First-principles data

Q: What does r2SCAN+rVV10 give for the band of the bend of OH bonded to Si (mixed with the Si-O stretch of OH bonded to Si; one mode per cell) at the reacting site after the step O-H* + Hf(MeCp)2Me(OMe) → O-Hf(MeCp)2Me* + MeOH on Q³ α-cristobalite SiO2(101) surface (4.9 SiOH nm⁻²) (1.6 nm² surface cell) (remark: not checked against measurements; the product may have lower forms)?
A: The infrared intensity (per cell, field normal to the surface) is 82 km/mol.